Computed values

## BiInSb$_{2}$Te$_{6}$ (Imm2, #44), +2.4% [001]/[010] shear strain
PET-OMat-S (machine-learned potential) results
energy relative to the unstrained cell: -0.116 meV/atom
shear stress: 0.004 GPa

## InAl$_{4}$N$_{2}$P$_{3}$ (R3m, #160), biaxial ε$_{∥}$ = +1%, (0001) plane
DFT-PBEsol results
energy relative to the unstrained cell: 2.116 meV/atom
mean in-plane stress, positive in tension: 1.991 GPa

## BaIn$_{4}$Sb$_{2}$ (C2/m, #12), +0.75% [001]/[010] shear strain
PET-OMAD-S (machine-learned potential) results
energy relative to the unstrained cell: 0.080 meV/atom
shear stress: 0.121 GPa

## Co$_{4}$FePtNi$_{12}$ (P$\bar{1}$, #2), -2% strain applied along the [100] axis
MACE-MPA-0 (machine-learned potential) results
energy relative to the unstrained cell: 3.965 meV/atom
uniaxial stress, positive in tension: -5.614 GPa

## Ba2PbZr3O9 (C2), +1.2% biaxial strain in the (100) plane
PET-OMat-S+D3(BJ) (machine-learned potential) results
energy relative to the unstrained cell: 3.418 meV/atom
mean in-plane stress, positive in tension: 3.019 GPa

## cubic CaSiO3 perovskite (Pm-3m), -1.5% biaxial strain in the (001) plane
rigid-ion Morse (force field) results
energy relative to the unstrained cell: 3.386 meV/atom
mean in-plane stress, positive in tension: -3.827 GPa

## SnHg3S4 (P-43m), +2% biaxial strain in the (001) plane, other dimensions held
DFT-PBEsol results
energy relative to the unstrained cell: 7.165 meV/atom
mean in-plane stress, positive in tension: 2.033 GPa

## Bi$_{2}$YInO$_{6}$ (Pc, #7), biaxial ε$_{∥}$ = -1.2%, (001) plane
DFT (r2SCAN) results
energy relative to the unstrained cell: 2.611 meV/atom
mean in-plane stress, positive in tension: -2.211 GPa

## sodium iron trifluoride (Cmcm, #63), uniaxial [010] strain of +2%, laterally clamped
SevenNet-0 (machine-learned potential) results
remark: doubtful: it relaxed to a cell whose proportions differ from the given one's by over 8%
energy relative to the unstrained cell: 1.078 meV/atom
uniaxial stress, positive in tension: 1.356 GPa

## Sc$_{2}$Ru$_{3}$Co (R$\bar{3}$m, #166), uniaxial [0001] strain of +2%, laterally clamped
DFT-PBEsol results
energy relative to the unstrained cell: 5.406 meV/atom
uniaxial stress, positive in tension: 5.834 GPa

## thallium(I) oxide (R$\bar{3}$m, #166), +1.5% strain applied along the [11$\bar{2}$0] axis
DFT (LDA) results
energy relative to the unstrained cell: 0.569 meV/atom
uniaxial stress, positive in tension: 0.574 GPa

## W$_{3}$MoO$_{12}$ (Pmmm, #47), biaxial ε$_{∥}$ = +0.8%, (010) plane
DFT (r2SCAN) results
energy relative to the unstrained cell: 2.281 meV/atom
mean in-plane stress, positive in tension: 3.549 GPa

## Bi$_{2}$O$_{2}$ClBr, nanosheet, strained -1% along both in-plane axes
DFT-PBEsol results
energy relative to the unstrained cell: 2.207 meV/atom
mean in-plane stress, positive in tension: -1.367 N/m

## Kr (Fm-3m), +1% biaxial strain in the (111) plane
rVV10 results
energy relative to the unstrained cell: -0.007 meV/atom
mean in-plane stress, positive in tension: 0.116 GPa

## TaW3C2N2 (Cm), +0.8% uniaxial strain along [001]
PET-MAD-S 1.6 (machine-learned potential) results
energy relative to the unstrained cell: 0.893 meV/atom
uniaxial stress, positive in tension: 3.514 GPa

## NaCuSe (Cmme, #67), biaxial ε$_{∥}$ = +2%, (001) plane
MACE-MPA-0 (machine-learned potential) results
remark: doubtful: it relaxed to a cell whose proportions differ from the given one's by over 8%
energy relative to the unstrained cell: 0.909 meV/atom
mean in-plane stress, positive in tension: 0.308 GPa